Ni2CoCuSn4 (space group P-3m1)
functional: SevenNet-l3i5 (machine-learned potential)
cell volume per atom: 17.7 Å³ per atom

Cs2CdGeTe4 (space group I-42m, tetragonal)
functional: r2SCAN
direction-averaged hole mass mh (harmonic mean): 0.575 m_0

calcium titanium hydride CaTiH5 (space group Imma, orthorhombic)
functional: PBEsol+SOC
D(E) averaged from about 0.4 eV below to about 0.4 eV above EF: 0.308 states/eV per atom
maximum site-projected spin moment: 0.595 μB
maximum absolute m_orb over all atomic sites: 0.013 μB

indium bismuth antimonide In2BiSb (space group P-4m2, tetragonal)
functional: PBEsol
c44: 20.75 GPa
Poisson's ratio (Hill): 0.318
isotropic aggregate VP: 3.072 km s⁻¹
speed of sound (shear waves, polycrystal): 1.589 km s⁻¹
θD from elastic constants: 159.9 K

Hf2FePb (space group Cmcm)
functional: HSE06
magnetic moment: 0.31 μB/atom

BaSbAs2 (space group C2/m, monoclinic)
functional: LDA
D(E) averaged from about 0.2 eV below to about 0.2 eV above EF: 0.112 states/eV per atom

Nb-Co-Al compound NbCo4Al (space group F-43m, cubic)
functional: HSE06
bulk modulus K: 243 GPa

Mn-Ni compound MnNi (space group Cmmm, orthorhombic)
functional: MEAM (force field)
bulk modulus K: 162 GPa

CH3N3O2Se (space group P-1, triclinic), biaxial ε∥ = -0.8%, (010) plane
functional: r²SCAN+D3(BJ)
E_strain: 0.130 meV/atom
mean in-plane stress (negative in compression): -0.216 GPa

Ga2Al2N3Sb (space group Cm, monoclinic)
functional: PET-OMAD-S (machine-learned potential)
bulk modulus K: 85 GPa

magnesium lead tin sulfide Mg2PbSnS4 (space group P2/m, monoclinic)
functional: PBEsol
cell volume per atom: 21.2 Å³ per atom

BaSrPb4O6 (space group Amm2)
functional: rSCAN
theoretical bandgap energy: 1.77 eV

zirconium platinum selenide ZrPt2Se6 (space group C2/m, monoclinic), biaxial ε∥ = +2.4%, (001) plane
functional: TM
direction-averaged hole mass mh (harmonic mean): 0.522 m_0

Sr-Ir-Al compound Sr2IrAl2 (space group C2/m, monoclinic)
functional: PBEsol+SOC
D(E) averaged from about 0.2 eV below to about 0.2 eV above EF: 0.647 states/eV per atom

Ti-Fe-Al compound Ti2Fe3Al (space group P4/mmm, tetragonal)
functional: MGGAC
remark: doubtful: the average over energy may be far from the value at the Fermi level itself, and can even change the other way
D(E) averaged from about 0.2 eV below to about 0.2 eV above EF: 0.555 states/eV per atom

Ru-Ni-Pd compound Ru4Ni2Pd3 (space group Immm, orthorhombic)
functional: PBEsol
D(E) averaged from about 0.2 eV below to about 0.2 eV above EF: 1.263 states/eV per atom

Zr-Pd compound ZrPd8 (space group I4/mmm, tetragonal)
functional: EAM (force field)
cell volume per atom: 15.7 Å³ per atom

MoAg2 (space group Immm)
functional: r2SCAN
D(E) averaged from about 0.2 eV below to about 0.2 eV above EF: 0.656 states/eV per atom
mean Fermi speed: 4.638 10⁵ m/s
spin polarization ratio near the Fermi energy: 45.07 %

Ba-Sr-La compound BaSr4La4 (space group I4/mmm, tetragonal)
functional: HSE12s
theoretical bandgap energy: 0.00 eV

Ge5Si4C (space group Imm2, orthorhombic), biaxial ε∥ = -3%, (001) plane
functional: r2SCAN
D(E) averaged from about 0.2 eV below to about 0.2 eV above EF: 0.053 states/eV per atom
E_strain: 21.06 meV/atom
mean in-plane stress (negative in compression): -6.002 GPa

titanium cobalt palladium germanide Ti2CoPd3Ge3 (space group Amm2, orthorhombic)
functional: PBEsol
lattice constant a: 3.701 Å
unit cell dimension b: 11.09 Å
length of lattice vector c: 6.479 Å
volumetric mass density: 8.639 g cm⁻³
mean nearest-neighbor separation: 2.513 Å

Y4LuP5 (space group I4/m)
functional: vdW-DF2
remark: doubtful: it includes the strain energy of another functional's geometry
heat of formation: -1.69 eV atom⁻¹

barium scandium cobalt oxide Ba3ScCo2O9 (space group P-3m1, trigonal)
functional: CHGNet 0.3.0 (machine-learned potential)
c11: 48.11 GPa
c12: 192.9 GPa
c13: 70.85 GPa
c33: 179.6 GPa
c44: -136.2 GPa

tin cadmium bromide Sn2CdBr6 (space group P-31m, trigonal)
functional: LDA
c33: 33.73 GPa
c44: 11.45 GPa
Poisson's ratio (Hill): 0.344

beta-tellurium(IV) oxide (space group Pbca, orthorhombic), at 4 GPa
functional: rev-vdW-DF2
conduction-band effective mass: 0.58 m_0

AuS2TaO7 (space group Cmcm, orthorhombic)
functional: GW (G₀W₀@PBE)
absorption edge at α = 10 μm⁻¹: 4.942 eV
R at 589 nm: 11.16 %
refractive index n (λ = 589 nm): 2.003
extinction coefficient at 589 nm: 0.000
refractive index n (λ = 193 nm): 2.716
extinction coefficient at 193 nm: 0.740

NbFeIrNi (space group Pmmm), spins up-up-down
functional: r2SCAN
D(E) averaged from about 0.4 eV below to about 0.4 eV above EF: 0.626 states/eV per atom
spin polarization ratio near the Fermi energy: -11.17 %
maximum site-projected spin moment: 2.425 μB

Ni3AuSn2Sb (space group Cm), +3% biaxial strain in the (001) plane
functional: r2SCAN
D(E) averaged from about 0.2 eV below to about 0.2 eV above EF: 0.460 states/eV per atom
E_strain: 15.52 meV/atom
mean in-plane stress (negative in compression): 4.608 GPa

TiPt2Se4Te2 (space group Cm, monoclinic)
functional: vdW-DF-C09
D(E) averaged from about 0.2 eV below to about 0.2 eV above EF: 0.289 states/eV per atom

ordered Mg0.5Hg0.25Zn0.25S (space group R3m, rhombohedral)
functional: PBEsol
cell volume per atom: 22.4 Å³ per atom

titanium manganese selenide TiMnSe4 (space group C2/m, monoclinic)
functional: rVV10
magnetic moment: 0.47 μB/atom

ordered Cd0.8Hg0.2S0.6Te0.4 (space group Cm, monoclinic)
functional: Stillinger-Weber (force field)
remark: without LO-TO splitting
highest optical phonon frequency at Γ: 363 1/cm